TaMo3N4 (C2/m), (010) surface, 5.7 Å film by PET-OMat-S (machine-learned potential) => surface energy γ 2.04 J/m2
gallium aluminum arsenide (Ga$_2$AlAs$_3$) (P2$_1$), silicon-on-arsenic substitution (Si$_{\mathrm{As}}$) (next to 3 Al and 1 Ga), substitution level 1/12 by DFT (r2SCAN) => computed largest energy gap near the Fermi level 1.142 eV, computed energy gap between occupied and unoccupied states 0.000 eV